First-principles data

compound  symmetry  system  functional  remark  result
tantalum mononitride (TaN)  P-6m2  vacancy-mediated aluminum diffusion, on Ta's site, paired with a vacancy of Ta, rich limits set by the pure elements or spontaneous vacancies, ignoring other compounds  optB86b-vdW on r2SCAN geometries  the same calculation in r2SCAN missed its lab check; a structure wasn't relaxed in its final electronic state; diffusion in real samples may be far faster  activation energy of diffusion with equilibrium vacancies (Ta-rich) 6.50 eV; activation energy of diffusion with equilibrium vacancies (N-rich) 3.83 eV
titanium silicocarbide (Ti3SiC2)  P63/mmc  silicon diffusion via vacancies, self-diffusion  optB86b-vdW on r2SCAN geometries  the same calculation in r2SCAN missed its lab check; diffusion in real samples may be far faster  activation energy of diffusion with equilibrium vacancies (against bulk Si) 3.01 eV
metallic rhodium (Rh)  Fm-3m  vacancy-mediated aluminum diffusion, on Rh's site, paired with a vacancy of Rh  PBEsol on r2SCAN geometries  the same calculation in r2SCAN missed its lab check on differences between solutes  activation energy of diffusion with equilibrium vacancies 3.94 eV; activation energy of diffusion at a fixed vacancy concentration 1.77 eV
titanium trialuminide (TiAl3)  I4/mmm  vacancy-mediated silver diffusion, on Al's site, paired with a vacancy of Al, rich limits set by the pure elements or spontaneous vacancies, ignoring other compounds  optB86b-vdW on r2SCAN geometries  the same calculation in r2SCAN missed its lab check; diffusion in real samples may be far faster  activation energy of diffusion with equilibrium vacancies (Ti-rich) 2.68 eV; activation energy of diffusion with equilibrium vacancies (Al-rich) 3.21 eV